[r2SCAN+rVV10] single Mo adatom on Mo(110) with a 3:1 Mo:Pb mixed surface layer (remark: the adatom is metastable, as it's lower once it enters or rearranges the surface; the added element's arrangement is assumed): distance to the nearest Mo atom (at its lowest site) = 2.43 Å, height above the clean surface's outermost atom (at its lowest site) = 1.00 Å, Bader charge (at its lowest site) = -0.05 e, magnitude of its Hirshfeld spin moment (at its lowest site) = 0.00 μB